Na6H(CN2)2F [P-3m1] was studied in HSE06, where its formation energy equals -0.70 eV per atom.
Pb2(BO3)F [P1] was studied in HSE06, where its computed least direct gap equals 4.25 eV and its computed band gap with spin-orbit coupling equals 3.87 eV.